Computed values

H_i in a-In-Ga-Zn-O (In:Ga:Zn = 2:2:1), mean over samples
functional: DD-PBE0 + transition-state theory with r2SCAN prefactors
remark: a learned potential made the glass; the activation energy is too high, to judge by measurements
log10(D [cm²/s]) (q = +1, T = 100 °C): -17.7
log10(D [cm²/s]) (q = +1, T = 200 °C): -14.2
log10(D [cm²/s]) (q = +1, T = 300 °C): -12.0
log10(D [cm²/s]) (q = +1, T = 400 °C): -10.4

H_i in a-In-Ga-Zn-O (In:Ga:Zn = 2:1:3), 162-atom sample no. 7
functional: HSE06 + transition-state theory with r2SCAN prefactors
remark: a learned potential made the glass; the activation energy is too high, to judge by measurements
log10(D [cm²/s]) (q = +1, T = 100 °C): -17.2
log10(D [cm²/s]) (q = +1, T = 200 °C): -14.0
log10(D [cm²/s]) (q = +1, T = 300 °C): -11.9

an O vacancy in amorphous In-Zn oxide (In:Zn = 1:2), mean over samples
functional: DD-PBE0 + transition-state theory with r2SCAN prefactors
remark: a learned potential made the glass; not checked against measurements
log10(D [cm²/s]) (q = +2, T = 100 °C): -18.0

H_i in a-In-Ga-Zn-O (In:Ga:Zn = 3:1:2), 168-atom sample no. 7
functional: HISS + transition-state theory with r2SCAN prefactors
remark: a learned potential made the glass; the activation energy is too high, to judge by measurements
log10(D [cm²/s]) (q = +1, T = 100 °C): -19.3
log10(D [cm²/s]) (q = +1, T = 200 °C): -15.4
log10(D [cm²/s]) (q = +1, T = 300 °C): -12.8
log10(D [cm²/s]) (q = +1, T = 400 °C): -11.0